Formula & Space group & System & Functional & Remark & Result \\
\hline
a proton bound to O at the head-to-tail 90° domain wall on (011) in polar orthorhombic (Pca21) Hf0.5Zr0.5O2 & - & a twin that exchanges b and c, by the operation (a,c,b), cations ordered in planes that alternate along a, charge +1, defect at (0.25, 0.75, 0.75) of the non-polar parent's cell, 3-fold O site, one defect per 75 Å² of wall, wall moving with oxygen staying in its cation tetrahedron & r²SCAN on r²SCAN+rVV10 geometries & not checked against measurements & barrier for the same area of wall without the defect 0.054 eV \\
a 3-atom Zn cluster on bare RuO2(110) & - & lowest form found, unreacted with the surface & DFT-PBEsol & the same calculation in r2SCAN+rVV10 missed its lab check; a much lower form may have been missed; the slab's magnetism may be an artefact; the heaped form may be barely stable, or a saddle & binding energy per atom against isolated adatoms (positive if bound) 0.46 eV; energy to detach one atom as an isolated adatom 0.20 eV; energy per atom relative to the bulk metal -0.08 eV; binding energy per atom against free atoms (positive if bound) 1.66 eV \\
m-O2Zr & - & niobium–fluorine complex (Nb_{Zr}–F_{i}), charge -1, spin 1/2, about C1 symmetry, nucleus: O with 3 Zr at 2.16 to 2.26 Å and 1 Nb at 2.19 Å, 2.19 Å from the atom with the most spin & hybrid DFT (HSE06) & - & principal ¹⁷O hyperfine value (smallest in size) 4.00 MHz; principal ¹⁷O hyperfine value (middle in size) 4.67 MHz; principal ¹⁷O hyperfine value (largest in size) -6.65 MHz; core-polarization part of the isotropic ¹⁷O hyperfine coupling 1.64 MHz \\
reaction SiH3N(CH3)2* → N(CH3)2* + SiH3* on Si-terminated CoSi2(111) precovered with 2.7 Me-amd per nm² & - & 1.49 nm² cell, Me-amd: N,N'-dimethylacetamidinate & optB88-vdW//rev-vdW-DF2 & the same calculation in rev-vdW-DF2 missed its lab check on clean surfaces' barriers; the layer has a lower arrangement that the search missed; the layer rearranges into a higher form than its reference, and a lower one may exist; only an estimate, as no saddle converged; it binds differently on the clean surface; the clean surface's cell may differ in width; the clean surface's value is doubtful & energy of the transition state less that on the clean surface, both relative to the gas 0.89 eV \\
reaction Rh(MeCp)(chd)* + O* → Rh(MeCp)* + cyclo[CH(O)CH2CH2CHCHCH]* on Rh(111) & - & chd: 1,3-cyclohexadiene & harmonic transition-state theory on rev-vdW-DF2 & this method missed its lab check on barriers; only an estimate, as no saddle converged; further bonds break past the saddle & log10 of the forward rate constant in s⁻¹ (200 °C, per site at unit coverages) -7.5; log10 of the forward rate constant in s⁻¹ (300 °C, per site at unit coverages) -4.2; log10 of the forward rate constant in s⁻¹ (400 °C, per site at unit coverages) -1.9; log10 of the backward rate constant in s⁻¹ (300 °C, per site at unit coverages) -17.5 \\
rutile O2Sn & - & vanadium interstitial migration, path: the lowest for long-range travel along one line, charge +3 & DFT-PBEsol & not checked against measurements & migration barrier 0.71 eV; migration volume (positive if pressure raises the barrier) 4.1 Å³ \\
C_O + F near the interface of amorphous HfO2 on amorphous InGaZnO4 & - & at a depth of 6.1 Å in amorphous InGaZnO4 from interface 1 & TASK & one site in one model; one charge is only metastable; includes a wider rearrangement of the stack; an unsure charge correction; the same calculation in HSE06 missed its lab check & transition level above valence band of amorphous InGaZnO4 (+5/+4) 6.04 eV; transition level above valence band of amorphous InGaZnO4 (+5/+3) 3.13 eV \\
zinc-blende SiGe & F-43m & vacancy of Si next to interstitial H, an ordered alloy, net spin 1 μB at charge 0 and 2 μB at charge -1 & DD-r²SCAN & the spin is unsure & mass-weighted displacement ΔQ between the charge states (0/-1) 3.40 amu^½ Å; largest displacement of an atom between the charge states (0/-1) 0.21 Å \\
conversion of adsorbed HCHO to adsorbed HCO plus adsorbed hydrogen on Ru(0001) covered beforehand by 1.3 COD per nm² & - & 1.59 nm² cell, cod: 1,5-cyclooctadiene & harmonic transition-state theory on rev-vdW-DF2 & this method missed its lab check on clean surfaces' barriers; any barrier to entering the layer is left out & log10 of the reaction probability per collision from the gas (300 °C, if the layer doesn't block it) 0.0 \\
hydroxylated α-Al2O3(0001), with 15.3 bridging OH per nm² & - & reaction O-H* + O-SiH(NMe2)2* → (O)2SiH(NMe2)* + HNMe2 (later ligand exchange; following O-H* + SiH(NMe2)3 → O-SiH(NMe2)2* + HNMe2; the grafted Si is bonded to one O of the surface), 1.37 nm² cell & ωB97M-V//r²SCAN+rVV10 & not checked against measurements; other bonds change too; the by-product is still bonded & reaction energy (to the adsorbed products, before desorption) 0.22 eV; desorption energy of the gaseous product 0.43 eV \\
dissociation of adsorbed CH2CH2I into adsorbed C2H4 and I on Pt(111) & - & - & r²SCAN+rVV10//rev-vdW-DF2 & not checked against measurements & reaction energy (each species adsorbed separately) -1.60 eV \\
Al2Pt & Fm-3m & niobium substitutional on platinum (Nb_{Pt}) & DFT (r2SCAN) & - & Bader charge of Nb -0.87 e; magnetic moment of Nb 0 μB; relaxation volume 5.2 Å³; shortest Nb-Al distance 2.63 Å \\
beta-Ga2O3 & C2/m & sulfur–vacancy complex (S_{O}–V_{Ga}), charge 0, spin 1/2, on the Ga site with 4 O at a mean 1.84 Å and the O site with 3 Ga at a mean 1.87 Å, about C1 symmetry, nucleus: Ga with 6 O at 1.92 to 2.13 Å, 3.63 Å from the atom with the most spin & r²SCAN on HSE06 geometries & a lower, rearranged state exists & quadrupole coupling eQVzz/h of ⁶⁹Ga 18.1 MHz; net spin on the atom (in its Voronoi cell) 0.000 electrons \\
gas-phase protolysis Ti(N(CH3)2)3Cp + HI → Ti(N(CH3)2)2CpI + HN(CH3)2 & - & - & ωB97X-D3(BJ) & - & transition-state entropy at 298 K and 1 bar (relative to the separated reactants, singlet path, step 2 of 2) -186.6 J/(mol K); zero-point contribution to the transition-state enthalpy (relative to the separated reactants, singlet path, step 2 of 2) 28.2 kJ/mol \\
H3O⁺-assisted Ge–O cleavage by aqueous HF in Ge(OH)F2-OSiH3 (a cluster model of oxidized SiGe) & - & with 3 extra water molecules treated explicitly, 1 mol L⁻¹ preassembled etchant, via an associative pathway & PBE0-D3(BJ)/SMD//B3LYP-D4 & this method missed its lab check & Gibbs energy of the product complex relative to the separated reactants (25 °C) -8.7 kJ/mol \\
hydroxylated hexagonal-phase La2O3 (0001) (OH coverage = 10.0 nm⁻²) & - & reaction O-H* + TiCl4 → O-TiCl3* + HCl (first ligand exchange), 1.20 nm² slab cell & rev-vdW-DF2//r²SCAN+rVV10 & not checked against measurements; other bonds change too & adsorption energy before reaction (negative if bound) -3.09 eV \\
IrAl & Pm-3m & Cd migration by the vacancy mechanism, on Ir's site, paired with a vacancy of Ir & PBEsol on r²SCAN geometries & not checked against measurements & solute-vacancy binding energy (positive if they attract) 0.10 eV \\
gaseous V(NtBu)Br3 & - & name: tribromo(tert-butylimido)vanadium & binary-encounter-Bethe (BEB) theory on G0W0 levels//ωB97X-D3(BJ) & not checked against measurements & total electron-impact ionization cross section at 70 eV 29.5 Å²; total electron-impact ionization cross section at 100 eV 28.3 Å²; total electron-impact ionization cross section at 200 eV 22.0 Å²; total electron-impact ionization cross section at 500 eV 12.7 Å²; total electron-impact ionization cross section at 1000 eV 7.68 Å² \\
initially bare Ir(100), after adsorbing 13.6 F per nm² & - & removal of one surface atom as IrF6(g), 1.18 nm² cell & rev-vdW-DF2//r²SCAN+rVV10 & not checked against measurements; an upper bound & removal energy (at the easiest site found, with any ligands taken from the surface) 4.83 eV \\
O vacancy near the nitrided SiO2/4H-SiC interface (polar faces) & - & 2.1 Å into the amorphous SiO2 from interface 1, the Si face, (0001), of 4H-SiC against nitrided SiO2, total charge 0, reaction: Si-Si + HF → Si-F + H-Si & RPBE & one path at one site in one model; an end point may not be fully relaxed; not checked against measurements & forward barrier 0.96 eV; reverse barrier 2.87 eV; reaction energy (final less initial state) -1.92 eV \\
gaseous InMe2(OtBu) & - & name: (tert-butoxo)dimethylindium & binary-encounter-Bethe (BEB) theory on G0W0 levels//ωB97X-D3(BJ) & not checked against measurements & electron energy at the peak of the ionization cross section 75 eV \\
ordered Hf0.5Zr0.5O2 & Pc & aluminum–carbon complex (Al_{Hf}–C_{O}), polar orthorhombic phase, Hf and Zr in alternate (001) planes, charge 0, spin 1/2, on the O site with 2 Hf and 1 Zr at a mean 2.11 Å, about C1 symmetry, nucleus: O with 2 Zr at 2.03 to 2.15 Å and 1 Hf at 2.07 Å, 2.74 Å from the atom with the most spin & r²SCAN on HSE06 geometries & in a test radical the isotropic part was over 25% off the all-electron value & isotropic ¹⁷O hyperfine coupling a -12.7 MHz; axial ¹⁷O hyperfine coupling b (A∥ = a + 2b) -4.84 MHz \\
Si in place of Cu at the metastable CSL interface of Al-terminated θ-CuAl2 (001) and N-terminated TaN (0001) in the WC structure type & - & 1 solute per 1.08 nm², 3:15 surface unit cell match, twist angle 15°, TaN strain 0.1% and -3.7% & DFT-PBEsol & not checked against measurements; an idealized interface, with no sites tried inside the TaN; the clean interface may be only metastable; a lower structure may exist & segregation energy from a substitutional site in bulk CuAl2 (negative if bound) (most stable site) -0.46 eV \\
Ge(111), with one H on each top Ge atom & - & ordered monolayer of the alkene C10H20 (Ge-H* + R-CH=CH2 → Ge-CH2CH2R*, R = octyl), 3.61 molecules per nm², 1 per cell & rev-vdW-DF2 & this kind of calculation missed its lab check; such changes were mostly too negative & change in work function on coating (the step in the vacuum level, with no band bending) -0.71 eV \\